DFT results

Calculations on Ca_{Ga}–H_{i} in GaN (charge +1, spin 1/2, about C1 symmetry, nucleus: Ga with 4 N at 1.91 to 1.98 Å, 1.98 Å from the atom with the most spin) with HSE06 (remark: the isotropic part lacks core polarization) yield a Fermi contact term for ⁶⁹Ga of -85.9 MHz and a b(⁶⁹Ga) (axial hf term, A∥ = a + 2b) of 2.03 MHz.